{"compound": "rhombohedral ordered Al0.5In0.5GaO3", "space_group": "#146", "method": "PBE", "ρ [g/cc]": 5.961, "average nearest-neighbor distance [Å]": 1.956, "lattice parameter a [Å]": 5.132, "cell parameter along the c axis [Å]": 13.82, "mean interatomic distance between indium and its 6 nearest neighbouring atoms [Å]": 2.198, "mean interatomic distance between gallium and its 6 nearest neighbouring atoms [Å]": 2.050}